Task: estimate the HSE06 result for rhombohedral In2Se2S (space group R3m, #160).
Answer: theoretical band gap 1.58 eV

Task: estimate the HSE06 result for orthorhombic MgV2Mo6S16 (space group Pnnm, #58).
Answer: theoretical band gap 1.32 eV